amorphous SiO2 film surface with an areal OH density of 4.1/nm², reaction O-H* + Ru(tmm)(CO)3 → O-Ru(CO)3(tmm·H)* (Ru(tmm)(CO)3 = tricarbonyl(trimethylenemethane)ruthenium) at a full inhibitor layer of (dimethylamino)dimethyl(octyl)silane (bound by SiMe2(nOct)(NMe2) + H* → SiC10H23* + C2H7N; 2.8 per nm²), less one molecule per cell,, supercell area 1.45 nm², p_gas = 10 Pa | transition-state theory on ωB97M-V//r2SCAN+rVV10 (remark: not checked against measurements; one patch of a glass that a learned potential made; the reference layer relaxed to a lower form; the slab has a lower form; with estimated vibrations) | Arrhenius Ea of the reaction from the adsorbed state at 250 °C 1.62 eV | log10 k_fwd (k_fwd in s⁻¹, adsorbed reactant) at 250 °C -3.6 | log10 of the backward rate constant (s⁻¹) at 250 °C -0.2 | log10 of the forward rate per site in s⁻¹ at 250 °C, ignoring the reverse reaction -10.6
clean (100)-oriented TiN surface, reaction [C4H9S]* + ZrCp(NMe2)3 → NMe2* + [C4H9S]Zr(C5H5)(NMe2)2 (ZrCp(NMe2)3 = (cyclopentadienyl)tris(dimethylamido)zirconium) at a full inhibitor layer of butanethiol (bound by BuSH → C4H9S* + ½ H2; 5.6 per nm²), less one molecule per cell,, supercell area 1.78 nm², p_gas = 10 Pa | transition-state theory on optB88-vdW//r2SCAN+rVV10 (remark: not checked against measurements; from a constrained structure, not a true saddle; its electronic state is in doubt; the final products' energy is unknown; the reference layer relaxed to a lower form; with estimated vibrations) | base-10 logarithm of the per-site net rate in s⁻¹ at 150 °C, assuming no competing reactions -55.6 | base-10 logarithm of the per-site net rate in s⁻¹ at 250 °C, assuming no competing reactions -46.4 | base-10 logarithm of the per-site net rate in s⁻¹ at 350 °C, assuming no competing reactions -40.0
bare Co(0001) surface, reaction Ru(tmm)(CO)3 → Ru(tmm)(CO)2* + CO* (Ru(tmm)(CO)3 = tricarbonyl(trimethylenemethane)ruthenium) at a full inhibitor layer of trimethoxy(propyl)silane (bound by Si(nPr)(OMe)3 → SiC6H15O3* + ½ H2; 1.4 per nm²), supercell area of 1.47 nm² | r2SCAN+rVV10 (remark: not checked against measurements; the inhibitors move aside, over an unknown barrier) | reaction energy from the separated reactants to the adsorbed products -2.01 eV
amorphous Ta2O5 with 4.7 OH/nm² after Mo(cht)(CO)3 → Mo(cht)(CO)2* + CO, reaction Mo(cht)(CO)2* + H2 → MoH(CO)2(cht·H)* (with further changes of bonds), supercell area 1.27 nm², p_gas = 10 Pa | transition-state theory on HSE06-D3(BJ)//r2SCAN+rVV10 (remark: not checked against measurements; a higher saddle may lie on the way; one patch of a glass that a learned potential made; other bonds change too; the slab has a lower form) | log10 k_fwd (k_fwd in s⁻¹, adsorbed reactant) at 250 °C -2.9
bare Ru(0001), tricarbonyl(trimethylenemethane)ruthenium adsorbed on a full inhibitor layer of 1,3-diisopropylimidazol-2-ylidene (bound by IiPr → C9H15N2* + ½ H2; 1.9 per nm²), less one molecule per cell,, 1.57 nm² cell | optB88-vdW//r2SCAN+rVV10 (remark: not checked against measurements) | molecular adsorption energy, E(surface + molecule) − E(surface) − E(molecule) -3.16 eV
hydroxylated rutile SnO2(110), with 4.7 terminal OH and 4.7 bridging OH per nm², MoO2Cl2 adsorbed, 1.29 nm² cell | transition-state theory on HSE06-D3(BJ)//r2SCAN+rVV10 (remark: not checked against measurements; sensitive to the slab's thickness) | Arrhenius activation energy Ea,des for desorption of the intact molecule, T = 250 °C 1.05 eV | log10 of the molecular desorption rate constant in s⁻¹ at 150 °C 5.2 | log10 of the molecular desorption rate constant in s⁻¹ at 250 °C 7.6 | log10 of the molecular desorption rate constant in s⁻¹ at 350 °C 9.2 | log10 of the molecular desorption rate constant in s⁻¹ at 450 °C 10.3
(110) face of tungsten with a half monolayer of atomic oxygen adsorbed in threefold hollow positions (2×1 periodicity), reaction MoCl5 → MoCl4* + Cl* at a full inhibitor layer of butanethiol (bound by BuSH → C4H9S* + ½ H2; 5.3 per nm²), less one molecule per cell,, supercell area 1.70 nm², p_gas = 10 Pa | transition-state theory on optB88-vdW//r2SCAN+rVV10 (remark: not checked against measurements; an unconfirmed saddle; each molecule is taken to wait as the bound ion; the adsorbed precursor is ionized, so this holds only at about one per cell; the reference layer relaxed to a lower form; with estimated vibrations) | log10 k_fwd (k_fwd in s⁻¹, adsorbed reactant) at 400 °C 6.2
β-Si3N4(0001) with 6.0 OH and 6.0 NH per nm², carrying the product of O-H* + Ru(PhEt)(Et-chd) → O-Ru(PhEt)(Et-chd·H)*, reaction Ru(PhEt)(Et-chd·H)* + H2 → Ru(Et-chd·H)(H2)* + PhEt (with further changes of bonds), supercell area 1.50 nm², p_gas = 10 Pa | transition-state theory on rev-vdW-DF2//r2SCAN+rVV10 (remark: not checked against measurements; a lower path may exist; from a constrained structure, not a true saddle; the ligand could probably leave far faster unaided; the slab has a lower form; with estimated vibrations) | log10 k_fwd (k_fwd in s⁻¹, adsorbed reactant) at 250 °C -0.4
amorphous HfO2 film surface with an areal OH density of 6.7/nm², reaction [C8H11O2Si]* + HfCp(NMe2)3 → NMe2* + [C8H11O2Si]Hf(C5H5)(NMe2)2* (HfCp(NMe2)3 = (cyclopentadienyl)tris(dimethylamido)hafnium) at a full inhibitor layer of trimethoxy(phenyl)silane (bound by SiPh(OMe)3 + H* → SiC8H11O2* + CH4O; 2.5 per nm²), supercell area 1.19 nm², p_gas = 10 Pa | transition-state theory on r2SCAN+rVV10 (remark: not checked against measurements; from a constrained structure, not a true saddle; one patch of a glass that a learned potential made; with estimated vibrations) | Arrhenius Ea of the reaction from the adsorbed state at 250 °C 3.92 eV | log10 of the prefactor of the reaction from the adsorbed state in s⁻¹ at 250 °C 8.1 | log10 k_fwd (k_fwd in s⁻¹, adsorbed reactant) at 250 °C -29.7 | log10 γ (γ = reaction probability per collision) at 250 °C -42.3
bare TaN(100), cubic phase, distorted, reaction Hf(NMe2)4 → Hf(NMe2)3* + NMe2* (Hf(NMe2)4 = tetrakis(dimethylamido)hafnium) at a full inhibitor layer of (dimethylamino)trimethylsilane (bound by SiMe3(NMe2) → SiC5H14N* + ½ H2; 1.9 per nm²), supercell area 1.54 nm², p_gas = 10 Pa | transition-state theory on rev-vdW-DF2//r2SCAN+rVV10 (remark: not checked against measurements; from a constrained structure, not a true saddle; its electronic state is in doubt; the ideal slab's distortion is peculiar to this cell; the top is only an upper limit; the top may be a constrained point on the way into the layer; the top of the way in, as none of the reaction's own was located; with estimated vibrations) | log10 k_fwd (k_fwd in s⁻¹, adsorbed reactant) at 250 °C -2.3
amorphous Al2O3 with 7.2 OH per nm², reaction MoCl5 → MoCl4* + Cl* at a full inhibitor layer of benzoic acid (bound by PhCOOH + OH* → C7H5O2* + H2O; 4.5 per nm²), 1.11 nm² cell | HSE06-D3(BJ)//r2SCAN+rVV10 (remark: not checked against measurements; from a constrained structure, not a true saddle; its electronic state is in doubt; one patch of a glass that a learned potential made; the slab has a lower form) | transition-state energy relative to the adsorbed state 4.64 eV
bare Cu(111) surface, reaction [C6H6N]* + NiCp2 → C5H5* + [C6H6N]Ni(C5H5) (NiCp2 = bis(cyclopentadienyl)nickel) at a full inhibitor layer of aniline (bound by aniline → C6H6N* + ½ H2; 5.4 per nm²), less one molecule per cell,, supercell area 1.48 nm², p_gas = 10 Pa | transition-state theory on rev-vdW-DF2//r2SCAN+rVV10 (remark: not checked against measurements; a higher saddle may lie on the way; a lower path may exist; an inhibitor lifts off the surface, over an unknown barrier; from a constrained structure, not a true saddle; with estimated vibrations) | log10 k_fwd (k_fwd in s⁻¹, adsorbed reactant) at 250 °C -18.6
pristine NiSi(010) in the Pnma setting, where b is the smallest lattice parameter, reaction Hf(NEtMe)4 → C12H31HfN4* + H* (by C-H scission; Hf(NEtMe)4 = tetrakis(ethylmethylamido)hafnium), supercell area of 2.26 nm² | optB88-vdW//r2SCAN+rVV10 (remark: r2SCAN+rVV10 missed its lab check on barriers; the slab has a lower form) | transition-state energy relative to the adsorbed state 1.10 eV | apparent activation energy relative to the separated reactants -1.42 eV
a-MoO3 with 4.1 OH/nm² (Mo native oxide model), reaction O-H* + HfCl4 → O-HfCl3* + HCl at a full inhibitor layer of pyridine (bound by pyridine → C5H4N* + H*; 2.0 per nm²), supercell area of 1.46 nm² | optB88-vdW//r2SCAN+rVV10 (remark: not checked against measurements; a structure isn't fully relaxed; one patch of a glass that a learned potential made) | reaction energy from the separated reactants to the adsorbed products -1.64 eV
amorphous Si2N2O with 1.7 NH2, 3.4 OH and 3.4 NH per nm², reaction N-H* + Hf(NMe2)4 → N-Hf(NMe2)3* + HNMe2 (Hf(NMe2)4 = tetrakis(dimethylamido)hafnium) at a full inhibitor layer of (dimethylamino)trimethylsilane (bound by SiMe3(NMe2) + H* → SiC3H9* + C2H7N; 2.5 per nm²), 1.18 nm² cell, gas at 10 Pa | transition-state theory on r2SCAN+rVV10 (remark: not checked against measurements; its edge-sharing tetrahedra may be unusually reactive; one patch of a glass that a learned potential made; the slab has a lower form; with estimated vibrations) | base-10 logarithm of the per-site net rate in s⁻¹ at 150 °C, assuming no competing reactions -27.3 | base-10 logarithm of the per-site net rate in s⁻¹ at 250 °C, assuming no competing reactions -23.9 | base-10 logarithm of the per-site net rate in s⁻¹ at 350 °C, assuming no competing reactions -21.5
hydroxylated w-ZnO(0001) with 5.6 bridging OH nm⁻², MoCl5 adsorbed, supercell area 1.08 nm², p_gas = 10 Pa | transition-state theory on r2SCAN+rVV10 (remark: not checked against measurements; includes a rearrangement of the surface; the polar slab has an unscreened field) | log10 of the equilibrium fractional coverage by the intact molecule at 250 °C, ignoring reactions 0.0